When the (12-2) surface of Y2MgNSe2F (space group P-1) is calculated with r2SCAN meta-GGA, the γ_surf is 0.7 J/m2.
When cubic Mn₃NiCuLiO₈ (space group P2₁3) is calculated with r²SCAN+U, the bulk modulus K is 156 GPa.
When the (11-1) surface plane of monoclinic CaK₃HP₂O₈ (space group C2/m) is calculated with r2SCAN meta-GGA, the γ_surf is 0.5 J/m2.
We ran r2SCAN meta-GGA on the (10-1) surface plane of triclinic Pa₄Tl₁₁LiF₃₂ (space group P1) (remark: perhaps lowered by a distortion) and found that its γ_surf is 0.1 J/m2.
We ran r2SCAN meta-GGA on gamma-Ge₃N₄ (space group Fd-3m) and found that its V/N is 10 Å3/atom.
When BiZnF7 (space group Pmma) is calculated with HSE06 hybrid DFT, the theoretical minimum direct energy gap is 3.40 eV and the theoretical electronic band gap Eg with SOC included is 3.24 eV.
When orthorhombic CoLi₅N₃ (space group Imm2) is calculated with r2SCAN meta-GGA, the ρ_calc is 2.81 g/cm^3, the energy relative to competing phases is 5 meV/atom and the E_coh is 3.40 eV per atom.
When Li4TlBiO6 (space group C2) is calculated with r2SCAN meta-GGA, the net spin moment is 0.0 Bohr magnetons per atom.